compound	space group	case	theory	remark	result
heavily doped GaP (F-43m) with 1.56% substitution of P by Si ([Si] = 3.9×10²⁰ cm⁻³)	-	periodic array of neutral dopants, at the undoped r2SCAN lattice, no spin-orbit coupling	LAK on r2SCAN geometries	the same calculation in HSE06 missed its lab check	calculated dopant-induced band-gap change ΔE_g between host-derived band edges -0.104 eV
wurtzite Al0.67Sc0.33N with 4.17% Si on the cation sublattice and 4.17% C on the anion sublattice	-	stress-free, one quasi-random Al30Sc16Si2C2N46 cell, uniform polarization reversal through the layered hexagonal structure	r2SCAN+rVV10	this method missed its lab check; real films switch at far lower fields	E_c,int from the path's maximum slope, forward direction 14.7 MV/cm; intrinsic E_c from the steepest slope of the path (backward) 13.3 MV/cm
O-site F dopant in a-InGaZnO4	-	at an O site originally bonded to Ga at 1.82 Å, Zn at 2.01 Å, In at 2.11 Å	HSE	a learned potential made the glass; not checked against measurements; one site in one model; one of its charges may have a lower form; the ion has left its site, so it's more like an interstitial near a neutral vacancy; includes a lasting rearrangement of the glass	(-/+) defect level below the bottom of the conduction band -0.40 eV
the reaction Mo(N(CH3)2)4* → Mo(CH3NCH2)(N(CH3)2)3* + H* on Si-terminated tetragonal MoSi2(112) precovered with 6.1 Cl per nm²	-	1.65 nm² cell	harmonic transition-state theory on rev-vdW-DF2	this method missed its lab check on clean surfaces' barriers; the surface itself rearranges; includes a transfer of charge that depends on the cell, and is probably overstated; the layer rearranges into a higher form than its reference, and a lower one may exist; the search may have missed a lower arrangement of the layer; may include a further rebuilding of the surface; may be too fast, as any rise to the separated fragments isn't counted	lg(k_fwd/s⁻¹) at 200 °C -4.0; lg(k_fwd/s⁻¹) at 300 °C -2.0; lg(k_fwd/s⁻¹) at 400 °C -0.5
perovskite BaZrO3 with 1 Mg for Zr and 2 Nb for Zr in 8 formula units	-	lowest arrangement found, stress-free, space group P4/m, pseudocubic axes a ≤ b ≤ c	GGA-PBEsol	the same calculation in PBEsol on the r2SCAN+rVV10 structure missed its lab check	a-axis high-frequency permittivity ε_∞ 5.00; ε^∞_bb 5.00; ε_∞ along c 5.03
W(110), with half a layer of O in threefold hollows (2×1)	-	surface W atom (bonded to 2 O and 10 W, and to O of the adsorbate; 1.1 Å below the adsorbate-free surface's top heavy atom) beside reacted HCOOH (split into CH2O (on W) and O (on W)), coverage 0.88 per nm²	PBEsol ΔSCF on r2SCAN+rVV10 geometries	its lab check passed, but had no case like this; other products may be lower	W 4f7/2 binding energy (referenced to the Fermi level, calibrated to one measured line) 32.01 eV; binding energy offset of the tungsten 4f7/2 photoemission peak from the substrate's own peak 0.62 eV
initially bare diamond(100), with symmetric dimers (2×1), after adsorbing 11.9 HF per nm²	-	removal of one surface atom as CF2(g), 1.01 nm² cell	r2SCAN+rVV10	not checked against measurements; an upper bound; r2SCAN+rVV10's magnetism here may be an artefact	E_rem, lowest value among the sites found, any ligands sourced from the surface 8.34 eV
the gas-phase protolysis Ni(acac)2 + HI → Ni(acac)I + Hacac	-	Hacac: acetylacetone (enol), acac: acetylacetonate	PBE0-D3(BJ)//ωB97X-D3(BJ) (ωB97X-V for some structures)	the same calculation in ωB97M-V missed its lab check on activation energies; the saddle lies below the separated products; a ground state's spin is unsure	298 K activation enthalpy for the triplet channel measured from the separated-reactant asymptote -24.1 kJ mol⁻¹
clean Ir(111)	-	ordered monolayer of the alcohol C12H26O (R-OH → RO* + ½ H2, R = dodecyl)	optB88-vdW on rev-vdW-DF2 geometries	not checked against measurements; a thicker slab probably binds a little more strongly; a small difference, which magnifies errors	reaction energy per additional molecule as coverage goes from 3.93 to 4.49 nm⁻² (negative if favourable) -1.1 eV; reaction energy per additional molecule as coverage goes from 4.49 to 5.24 nm⁻² (negative if favourable) -0.8 eV
α-cristobalite SiO2(101) at a coverage of 4.9 NH2 nm⁻²	-	band of the Si-N stretch of NH2 bonded to Si (3 modes per cell) at the reacting site before the step N-H* + Hf(NEtMe)4 → N-Hf(NEtMe)3* + HNEtMe, 1.6 nm² cell	rev-vdW-DF2	such values missed their lab check in r2SCAN+rVV10; one of several forms of this termination	mean harmonic wavenumber weighted by IR intensity 864 cm-1
amorphous 4:1:1 indium-gallium-zinc oxide	-	O atom (bonded to 1 In, 1 Ga and 1 Zn at 1.85 to 2.13 Å), defect-free, quenched sample 6	r²SCAN	such values missed their lab check; a learned potential made the glass	C_Q(¹⁷O) 4.24 MHz; electric-field-gradient (EFG) asymmetry η 0.44
CO on GaN(10-10) with full OH coverage of the top Ga atoms and full H coverage of the top N atoms (one per atom)	-	coverage 1.01 per nm², reacted: CHO2 (with OH from the surface, on Ga)	ωB97M-V//r2SCAN+rVV10	not checked against measurements; other products may be lower	energy change on reactive adsorption of the gas-phase molecule (negative if exothermic) 0.06 eV
ZrO2:(La,H) in the polar Pca2₁ phase, 6.25% cation-site La and 3.12% anion-site H	-	stress-free, one quasi-random Zr30La2O62H2 cell, lowest unconstrained path found for polarization reversal in 32 formula units	HSE06 on r2SCAN+rVV10 geometries	not checked against measurements	polarization reversal barrier 47.1 meV per formula unit
clean adatom-bearing Si(111)-2×2	-	band of the scissor of BH2 bonded to Si (one mode per cell) at the reacting site after the step BH3(g) → BH2* + H* (at an adatom and the nearest rest atom (bare Si and bare Si)), 1.5 nm² cell	r2SCAN+rVV10	not checked against measurements; the product may have lower forms	integrated IR absorption intensity per cell, polarised along the surface normal 5.3 km/mol
tetragonal TiAl3 (titanium trialuminide)	#139	I_i migration, at rest I takes a site of Al and pushes that atom out	RPBE on rescaled r2SCAN geometries	not checked against measurements; the lowest interstitial has a host atom off its site, which may take a high barrier to reach; a lower, broken-up form of the interstitial isn't counted; the small cell strains the saddle, raising its energy; a lower path may have been missed; reaching this path from the most stable site may cost more	E_m (3D diffusion, without ZPE) 2.11 eV; migration energy E_m for three-dimensional diffusion including r2SCAN ZPE 2.10 eV
Zr at the (21-31) twin boundary in hcp Ru	-	substituting for Ru 1.6 Å from the boundary plane, one solute atom per 0.93 nm²	r²SCAN	this method missed its lab check	ΔE_seg (bulk Ru substitutional reference, negative = exothermic segregation) -1.23 eV
Ga on Mo's site in free-standing monolayer 2H-MoSe2	-	-	HSE	such sites, shapes and spins missed their lab check	nearest-neighbor Ga–Se distance in charge state +1 2.40 Å; Bader (QTAIM) charge of the Ga atom, q = +1 1.09 e; nearest-neighbor Ga–Se distance in charge state 0 2.58 Å; Bader (QTAIM) charge of the Ga atom, q = 0 1.15 e; nearest-neighbor Ga–Se distance in charge state -1 2.55 Å; Bader (QTAIM) charge of the Ga atom, q = -1 1.16 e
reaction Rh(acac)(CO)2* → Rh(CO)2* + acac* on Rh(211) precovered with 1.7 acac per nm²	-	1.78 nm² cell, acac: acetylacetonate	RPBE//rev-vdW-DF2	-	reaction barrier measured from the adsorbed reactant 1.87 eV
luzonite Ga3AlAs4	#215	Mn at an interstitial site, an ordered alloy	r2SCAN with HSE06 band edges	a lower state may be missing	zero-phonon line (ZPL) for hole capture at q = +1 1.05 eV; reorganisation energy λ for hole capture by a centre of charge +1 0.51 eV; 300 K emission peak width (FWHM) for capture of a VBM hole by the +1 charge state 0.39 eV
gaseous Al(iBu)2	-	name: diisobutylaluminium	binary-encounter-Bethe (BEB) theory on G0W0 levels//ωB97X-D3(BJ)	this method missed its lab check	maximum of the total ionization cross section σ_ion(E) for electron collisions 27.9 Å²
cubic yttria	-	pair made of Zr on the Y site and Ca on the Y site, charge -1, spin 1/2, on the Y site with 6 O at a mean 2.28 Å and the Y site with 6 O at a mean 2.28 Å, about C1 symmetry	PBEsol on HSE06 geometries	-	spin population summed over all Ca atoms 0.00 electrons; spin population summed over all O atoms 0.41 electrons; spin population summed over all Y atoms 0.38 electrons; spin population summed over all Zr atoms 0.20 electrons
V_O–2H complex near the o-Hf0.5Zr0.5O2(100)/a-Al2O3 interface	-	0.7 Å into the amorphous Al2O3 from interface 1	HSE	one site in one model; a lower structure may be missing; the passivant doesn't stay bonded at the defect; not checked against measurements	binding energy (positive if bound) relative to 2 separate atoms of interstitial H 5.4 Å into the amorphous Al2O3 (Fermi level at the VBM of orthorhombic Hf0.5Zr0.5O2) -1.17 eV
hexagonal TiB2 (titanium diboride)	#191	Ga diffusion by exchange with a vacancy, on Ti's site, paired with a vacancy of Ti	RPBE on r2SCAN geometries	the same calculation in r2SCAN missed its lab check; may not be converged with the cell's size; an upper bound	activation energy of diffusion at a fixed vacancy concentration 4.75 eV
Si–Ge bond oxidation by peracetic acid in water (Si(OH)2F–GeH3 cluster model of SiGe)	-	3 further explicit waters, etchant at 1 mol/L, multistep oxidation	PBE0-D3(BJ)/SMD//B3LYP-D4	this method missed its lab check	ΔG of the reactant complex vs. separated reactants (25 °C) 17.3 kJ mol⁻¹; Gibbs free energy difference ΔG at 25 °C of transition state 1 (Si-O formation accompanied by H transfer) with respect to the sum of the isolated reactants 48.4 kJ mol⁻¹; G_rel of the intermediate (adduct, 25 °C, separated reactants as reference) 47.1 kJ mol⁻¹; Gibbs free energy of TS2 (Ge–O bond formation, Si–Ge and O–O bond cleavage, H transfer) relative to the separated reactants at 25 °C 54.6 kJ mol⁻¹; product-complex free energy at 25 °C, referenced to the free reactants -444.7 kJ mol⁻¹